DFT results

## gas-phase EI fragmentation pathway MgI(OH) + e⁻ → [MgI]⁺ + OH + 2e⁻
PBE0-D3(BJ)//ωB97X-D3(BJ) results
remark: not checked against measurements
thermodynamic threshold (T = 0 K): 11.86 eV